{"compound": "β-ZrF4(100) bearing one additional ZrF4 unit", "system": "added Zr atom (originally bonded to 6 F) carrying 1 THF, 1.54 nm² slab cell", "method": "r2SCAN+rVV10", "atomic charge of Zr from Bader analysis [e]": 2.85, "sum of the Bader charges of the ligands [e]": 0.14, "displacement of the Zr atom away from the surface [Å]": 0.17, "shortest bond distance from the Zr atom to the surface [Å]": 2.11, "number of bonds still linking the Zr atom to the surface": 4}